Calculated properties

CaRhGa3 in I4mm, Li substituting for Ga (8-fold site), 1 in 15 | HSE06 | substitution energy 0.6 eV
Te4O9 in R-3, Fe substituting for Te (6-fold site), 1 in 8 | rev-vdW-DF2 (remark: doubtful: the moment doesn't fit the electron count, so bands are partly filled on this k-mesh) | calculated widest gap near the Fermi level 0.727 eV | calculated gap between filled and empty levels 0.000 eV